Calculations on Ba4Ir3O10 [Cmce] with DFT-r2SCAN yield a calculated density of 8.41 g cm⁻³, an E_hull (compound itself excluded from the hull) of -7 meV atom⁻¹, a cohesive energy (E_coh) of 5.38 eV/atom and a D(E_F) of 0.07 per eV per atom.